Computed values

With hybrid DFT (HSE06), we obtain for a Si dangling bond (backed by three Si) near the interface of SiO2 on Si(001) (model 3) (0.9 Å into the Si from interface 2) (remark: one site in one model; this method missed its lab check) an isotropic part of the 29Si hyperfine tensor at the atom with the largest spin, charge state 0 of -279.4 MHz.